Computed values

1. InSn2Bi (No. 160): r2SCAN+rVV10 interband ε2 (0.5 eV) 131, interband ε2 (0.75 eV) 74, interband ε2 (1 eV) 50, interband ε2 (1.25 eV) 35, interband ε2 (1.5 eV) 28, interband ε2 (2 eV) 20
2. Zr5RhZn4 (No. 123): r²SCAN interband ε2 (3 eV) 12, interband ε2 (5 eV) 7.6